Calculated properties

crystal; space group; theory; result
BaGe2O5; P-1; DFT (r2SCAN); "density 6.052 g/cm³; mean distance to the nearest neighbour 1.897 Å; lattice constant a 5.658 Å; lattice constant b 5.717 Å; lattice constant c 7.062 Å; mean distance from Ba to its 8 nearest neighbours 2.712 Å"
Sr-Pd compound SrPd7; Fm-3m; DFT (r2SCAN); "density 10.51 g/cm³; mean distance to the nearest neighbour 2.854 Å; lattice constant a 8.072 Å; mean distance from the Sr site to its 12 nearest neighbours 2.854 Å"